Simulation summary

rhombohedral Cs2Sn2O3 (R-3m, rhombohedral), Ba substitutional on Cs (BaCs) (site 2 of 2), 25% Ba doping / r²SCAN / lattice parameter a 6.129 Å / c lattice constant 15.73 Å / mean distance between the dopant and its 6 nearest neighbours 3.065 Å / change in average atomic volume -7.201 %
Ga7As2Sb5 (Cm), neutral Sb-on-Ga antisite (site 6 of 7), 42-atom cell, from the pure elements / GGA-PBEsol / E_f 1.42 eV
cubic Rh2CoAl (Fm-3m, cubic) / SevenNet-l3i5 (machine-learned potential) / lowest q = 0 optical phonon frequency ν_opt (minus sign if imaginary) 155.3 cm⁻¹
tetragonal Y3Pd2 (P4/mbm, tetragonal), neutral Pd antisite on the Y site (PdY) (4-fold site), 30-atom supercell, Pd-rich conditions / r²SCAN / E_f -2.10 eV
monoclinic Na4H4ClF7 (Cm, monoclinic) / GGA-PBEsol / V/N 12.2 Å³/atom
monoclinic ordered Sc0.25In0.5Ga0.25N (C2/m, monoclinic), (0 1 0)-oriented surface, 4.8-Å-thick slab / HSE / calculated energy gap 0.00 eV
rhombohedral BaSrNCl (R3m, rhombohedral) / HSE12s / calculated energy gap 2.49 eV
tetragonal Fe3PtNi4 (I4/mmm, tetragonal), neutral Fe vacancy (VFe) (next to 4 Fe and 8 Ni), relative to the pure elements, supercell of 32 atoms / r2SCAN+rVV10 / E_f 1.68 eV
alpha-PbO2-type magnesium fluoride, Ag substitutional on Mg (AgMg), substitution level 1/8 / GGA-PBEsol / net μ_spin per cell 1 μ_B / largest local spin magnetic moment μ_spin 0.594 μ_B
Sr2Al7Si (P-4m2), neutral Al vacancy (site 4 of 5), 40-atom cell / GGA-PBEsol / density of states N(E) averaged over approximately EF ± 0.4 eV 0.322 states/eV per atom
rhombohedral Ru3Co5Si8 (R3, rhombohedral), Ga substitutional on Co (GaCo) (next to 7 Si), substitution level 1/10 / r²SCAN (remark: doubtful: it includes the strain energy of another functional's geometry) / substitution energy E_sub 2.35 eV
Ba5Zn4Ga (P4/mmm), (110) surface, 8.5 Å film / HSE / calculated energy gap 0.00 eV
rhombohedral ordered Cd0.5Zn0.5O (R3m, rhombohedral), Se substitutional on O (SeO) (next to 3 Cd and 1 Zn), substitution level 1/16 / r2SCAN+rVV10 / substitution energy E_sub 2.87 eV
SrRh2Sn2 (I4/mmm), (101) surface, 8.2 Å film / GGA-PBEsol / density of states N(E) averaged over approximately EF ± 0.2 eV 0.495 states/eV per atom
tetragonal La2AuCu2 (P4/mbm, tetragonal), Zn substitutional on Cu (ZnCu), substitution level 1/12 / r2SCAN+rVV10 / density of states N(E) averaged over approximately EF ± 0.4 eV 0.757 states/eV per atom
BaLaMg5Si3 (Imm2) / MACE-MPA-0 (machine-learned potential) / V/N 24.2 Å³/atom
rutile molybdenum dioxide, (1 1 0)-oriented surface, 13.1-Å-thick slab / HSE (remark: doubtful: it includes the strain energy of another functional's geometry) / surface energy per unit area 1.26 J m-2
orthorhombic Ge3O4 (Pbam, orthorhombic) / r2SCAN+rVV10 / heat of formation -1.45 eV/atom
rhombohedral TiTaNb2C3 (R3m, rhombohedral), neutral Ta antisite on the Ti site (TaTi), relative to the pure elements, supercell of 28 atoms / r2SCAN+D3(BJ) / E_f 0.37 eV
TaPO5 (P4/nmm), neutral Ta vacancy, 28-atom cell / HSE (remark: doubtful: differences from other cells or methods may come from unequal k-meshes, smearings or other settings) / largest local spin magnetic moment μ_spin 1.545 μ_B
orthorhombic Nb2B3 (Cmcm, orthorhombic), (0 0 1)-oriented surface, 6.2-Å-thick slab / r²SCAN / surface energy per unit area 3.18 J m-2
monoclinic Sc2In3GaN6 (C2/m, monoclinic), (1 0 0)-oriented surface, 9.6-Å-thick slab / WC (remark: doubtful) / work function Φ 3.88 eV
Heusler ScPd2Ga, (1 1 0)-oriented surface, 6.7-Å-thick slab / r²SCAN / average nearest-neighbor distance ⟨dNN⟩ 2.660 Å / slab thickness between the outermost nuclei 4.660 Å / minimum nearest-neighbour distance 2.593 Å
hexagonal TaFeB (P-62m, hexagonal), (10-10)-oriented surface, 20.5-Å-thick slab / vdW-DF2 / density of states N(E) averaged over approximately EF ± 0.2 eV 0.624 states/eV per atom
BaCaAsF, slab cut parallel to the (101) plane, film thickness ~8 Å, plane indexed on the ordered lattice, Zn replacing the outermost Ca atoms / sX-LDA / E_vac − E_VBM 4.42 eV
monoclinic CsZnInP2 (C2/m, monoclinic), (0 1 0)-oriented surface, 8.3-Å-thick slab / DFT-LDA (remark: doubtful: it includes the strain energy of another functional's geometry) / surface energy per unit area 0.56 J m-2
ScNiAlN (P4/nmm) / SevenNet-0 (machine-learned potential) (remark: doubtful: it relaxed to a cell whose proportions differ from the given one's by over 8%) / heat of formation -0.92 eV/atom
orthorhombic TiNbSi4 (F222, orthorhombic) / revTPSS / density of states N(E) averaged over approximately EF ± 0.4 eV 0.285 states/eV per atom
PtPdSe2S2 (C2/m) / rev-vdW-DF2 / mixing enthalpy with respect to C2/m PtPdS4 and C2/m PtPdSe4 -0.904 meV atom⁻¹
monoclinic Cs4RuO4 (C2/m, monoclinic), (0 1 0)-oriented surface, 13.2-Å-thick slab / MACE-MPA-0 (machine-learned potential) / surface energy per unit area 0.37 J m-2
rhombohedral PdNi2Sn4 (R-3m, rhombohedral), neutral Sn antisite on the Pd site (SnPd), cell size N_atoms = 28 / r²SCAN / average nearest-neighbor outward relaxation at the defect site 0.121 Å / largest displacement of a host atom 0.199 Å
rhombohedral Hf2GaN (R3m, rhombohedral) / vdW-DF3-opt1 (remark: doubtful: it includes the strain energy of another functional's geometry) / heat of formation -1.25 eV/atom